First-principles data

We ran rev-vdW-DF2 on WCl₅ adsorbate on the clean (111) surface of copper (not dissociated, surface concentration 1.14E14 cm-2) and found that its d_min(W_ads-Cu_surf) is 2.56 Å.